Simulation summary

Compound; Symmetry; Case; Theory; Remark; Top optical phonon [cm-1]
HgSbP; Cm; -1.6% uniaxial strain along [010]; rVV10; without LO-TO splitting; 331
TaZrBa2O6; P4/mmm; -; PBEsol; without LO-TO splitting; 714
Cu3Ag2Ni; P2/m; -; r2SCAN; without LO-TO splitting; 243
MgAgAuY; F-43m; -; HSE06; without LO-TO splitting; 206